DFT results

1. low-density non-crystalline InGaZnO4 (mass density 5.24 g/cm³), Zn atom (bonded to 4 O; 2.53 Å from the defect) at interstitial H (charge +1; as a hydroxyl; nearest metals Ga at 2.4 Å, Zn at 2.5 Å, Ga at 2.7 Å, Ga at 3.4 Å and Zn at 3.5 Å): LAK on r2SCAN geometries (remark: such values missed their lab check; a learned potential made the glass; the sign means little, as η is near 1) ⁶⁷Zn quadrupolar coupling constant C_Q 17.5 MHz